Simulation summary

LaPd<sub>2</sub>Pt<sub>3</sub> (P6/mmm) by r2SCAN -> volume 18.5 Å³ per atom
KCoC<sub>4</sub>O<sub>4</sub> (C2/c) by r2SCAN + SOC -> valence spin splitting 0.00 meV, valence spin splitting coefficient α 0.00 eV Å, conduction spin splitting 0.00 meV, conduction spin splitting coefficient α 0.00 eV Å
Sr2Pt3AuIn4 (P-4m2) by r2SCAN -> interband ε2 (3 eV) 6.4, interband ε2 (5 eV) 5.1
L12 TiIr<sub>3</sub> (Pm-3m) by r2SCAN -> plasma frequency 5.88 eV, rms Fermi velocity 5.28 ×10⁵ m/s, resistivity times mean free path 8.13 ×10⁻¹⁶ Ω m²
Ag<sub>2</sub>Zn<sub>3</sub> (Immm) by r2SCAN -> states at the Fermi level 0.27 per eV per atom
Lu<sub>6</sub>Zn<sub>23</sub> (Fm-3m) by r2SCAN -> unscreened plasma energy of free electrons 3.40 eV, lowest plasmon 13.44 eV, plasmonic quality −ε1/ε2 at 633 nm 0.24, sunlight absorbed by an opaque piece 36 %, daylight through a 10 nm film 17 %, mean interband ε2 from 800 to 2500 nm 49
Li4MnOF5 (C2/m) by HSE06 -> calculated least direct gap 4.12 eV
NdPtSb (P6<sub>3</sub>mc) by r2SCAN -> mean interband ε2 from 800 to 2500 nm 19
Sc3ZnO (Cmcm) by r2SCAN -> resistivity times mean free path along worst axis 136 ×10⁻¹⁶ Ω m²
Na<sub>2</sub>NpN<sub>3</sub> (C2/m) by r2SCAN -> electron mass (at 7° from a) 6.3 m_e, electron mass (at 7° from the normal to the ab plane) 26 m_e, electron mass (along b) 29 m_e
CaSc3Pt8 (R3m) by r2SCAN -> permittivity at 633 nm (ε1) -2.4, permittivity at 633 nm (ε2) 33
CrMoO<sub>4</sub> (I4<sub>1</sub>md) by r2SCAN+U shifted to the HSE06 gap -> refractive index at 589 nm (across c) 3.13, refractive index at 589 nm (along c) 3.18
Fe<sub>4</sub>Ir<sub>5</sub>Ga (P4/mmm) by r2SCAN -> states at the Fermi level 0.25 per eV per atom
YScIr (Pnma) by r2SCAN -> elastic constant (C44) 7.3 GPa, elastic constant (C55) 17.8 GPa, elastic constant (C66) 31.8 GPa
Fe<sub>4</sub>OF<sub>6</sub> (C2/c) by r2SCAN+U -> bulk modulus 117 GPa
CsAgGa<sub>2</sub>Cl<sub>8</sub> (P-3) by r2SCAN+rVV10 -> electrons per atom (filled shells, Ga 4p) 1.5, electrons per atom (filled shells, Cl 3p) 5.4, band centre from the valence band top (filled shells, Cl 3p) -2.36 eV